[GGA-PBE] Ti3Pd5 in No. 123: lattice constant a = 3.301 Å, lattice constant c = 11.52 Å, density = 8.934 g/cm³, mean distance to the nearest neighbour = 2.679 Å, shortest distance between two atoms = 2.628 Å; vs lab value: a = 3.263, c = 11.436 Å (tetragonal tP8)
[BLYP] FeCoNi in I4mm: calculated band gap = 0.00 eV
[HSE] ScAlSb2 in No. 160, (11-20) surface, t_film = 4.5 Å (remark: doubtful: the cells may differ in a second way, such as a distortion that only some of them made, so their differences needn't come from the stated change): electron affinity = 3.70 eV
[GGA-PBE] ε-Ti2N in No. 136, (100) surface, t_film = 9.8 Å: work function = 2.99 eV